Computed values

Hg1 Pb1 S1 Se1 (Pm, monoclinic)
functional: r2SCAN
energy of mixing from PbHgS2 and PbHgSe2 in the P3m1 structure: 4.143 meV/atom